Simulation summary

We ran r2SCAN shifted to the HSE06 gap on Gd(SH)S in P2_1/m and found that its direct absorption onset at α = 1 μm⁻¹ is 3.41 eV, its calculated energy difference ΔE (absorption onset minus band gap) is 0.32 eV, its direct absorption onset at α = 10 μm⁻¹ is 3.72 eV, its direct absorption coefficient at 589 nm is 0.00 per μm and its ideal solar cell efficiency η (thickness L = 0.5 μm, direct absorption) is 1.9 %.

We ran r2SCAN on ThRuAl in Pnma and found that its avg. Bader charge (Th) is 1.40 e, its avg. Bader charge (Ru) is -2.40 e and its avg. Bader charge (Al) is 1.00 e.

We ran r2SCAN on VMoB3 in Cmcm and found that its CIELAB lightness L* is 79, its CIE a* is 3, its CIELAB yellow-blue coordinate b* is 9 and its chroma (C*ab) is 9.

When Zr6RhPt in I4/mmm is calculated with r2SCAN, the average volume per atom is 20.5 A^3/atom.

When Y2Ni3Ga6 in P-62m is calculated with r2SCAN, the Bader volume averaged over Y sites is 15.6 Å3, the Bader volume averaged over Ni sites is 17.1 Å3 and the Bader volume averaged over Ga sites is 17.4 Å3.

When Ca3Au5Ga6 in Pmmn is calculated with r2SCAN, the avg. Bader charge (Ca) is 1.42 e, the avg. Bader charge (Au) is -1.17 e and the avg. Bader charge (Ga) is 0.26 e.

We ran r2SCAN on Ba6Au3Ge in P2_1/m and found that its average volume per atom is 41.1 A^3/atom.

We ran r2SCAN on Pd4ZnAl3 in R-3m and found that its ħω_p (intraband, unscreened) is 7.78 eV, its lowest principal unscreened plasma frequency is 7.29 eV, its lowest plasmon frequency is 17.41 eV, its −ε1/ε2 at 633 nm is 4.2, its αs (opaque sample) is 23 % and its daylight transmission at 10 nm thickness is 68 %.

We ran r2SCAN on AlB2-type ScB2 in P6/mmm and found that its absolute value of the nuclear quadrupole coupling constant of boron is 0.507 MHz and its highest nuclear quadrupole resonance frequency of boron is 0.253 MHz.

We ran r2SCAN on Ta2Co5ZnB2 in P4/mbm and found that its Fermi-level density of states g(EF) in the presence of SOC is 0.50 per eV per atom and its E_coh (SOC) is 5.54 eV/atom.

We ran r2SCAN on V3SnC in Cmcm and found that its occupation n_3d per V atom is 3.9, its band center ε_3d − EF of occupied V states is -2.09 eV, its occupation n_5s per Sn atom is 1.4, its band center ε_5s − EF of occupied Sn states is -8.31 eV, its occupation n_5p per Sn atom is 3.1 and its band center ε_5p − EF of occupied Sn states is -3.39 eV.

When Sc8Rh2Al in Imm2 is calculated with r2SCAN, the CIELAB lightness L* is 76, the CIE a* is 0.00, the CIELAB yellow-blue coordinate b* is 7 and the chroma (C*ab) is 7.

When LiSrEuTeO6 in Pc is calculated with r2SCAN, the convex hull distance ΔE_hull is 23 meV atom⁻¹, the E_coh is 4.85 eV/atom, the volumetric mass density is 6.32 g/cm3 and the ΔEf with SOC is -2.366 eV/atom.

When CrRu4Al3 in I4/mmm is calculated with r2SCAN, the ε2 at 0.5 eV excluding the intraband (Drude) term is 23, the ε2 at 0.75 eV excluding the intraband (Drude) term is 24, the ε2 at 1 eV excluding the intraband (Drude) term is 29, the ε2 at 1.25 eV excluding the intraband (Drude) term is 33, the ε2 at 1.5 eV excluding the intraband (Drude) term is 43 and the ε2 at 2 eV excluding the intraband (Drude) term is 35.

When BaLa5In6 in P2/m is calculated with r2SCAN, the real part of the dielectric function at 633 nm is -3.8 and the dielectric loss factor ε″ at 633 nm wavelength is 24.

When NbVNiIr in Pmmm is calculated with r2SCAN, the intensity reflection coefficient at 450 nm is 59 %, the intensity reflection coefficient at 550 nm is 61 %, the intensity reflection coefficient at 633 nm is 63 % and the intensity reflection coefficient at 650 nm is 63 %.